Calculated properties

We ran r2SCAN on O trapped at a vacancy of Si in ZrSi2 (space group Cmcm) (the lowest of the inequivalent Si sites, O next to 1 Si and 2 Zr) (remark: rough, from a coarse k-mesh) and found that its relaxation volume ΔV_rel is 0.0 Å3.
When interstitial Rh in monoclinic HfO2 (space group P21/c) (in its lowest form at each charge) is calculated with HSE06 (remark: not checked against measurements), the relaxation volume in charge state +1 with the Fermi level at the valence band maximum is 9.6 Å3, the relaxation volume of the defect with charge +1, electron chemical potential at the CBM is 9.6 Å3, the formation energy shift per percent of tensile biaxial (001) strain, q = +1, at EF = EV is -217 meV/% and the formation energy strain slope, uniaxial tension ∥ [100], q = +1, EF − E_VBM = 0 is -121 meV/%.
We ran r2SCAN on interstitial nickel in sinoite (Si₂N₂O) (at the energy minimum of the migration path) (remark: a rival form or path lies close; not checked against measurements) and found that its defect relaxation volume for q = 0 is -0.7 Å3.
When interstitial argon in HfN (space group Fm3̄m, no. 225) (stablest site, Ar sits on N site and the ousted N moves off-lattice, Ar surrounded by 4 N and 6 Hf atoms, host N shifted off lattice sites) is calculated with r2SCAN (remark: rough, from a coarse k-mesh), the relaxation volume ΔV_rel is 24.9 Å3.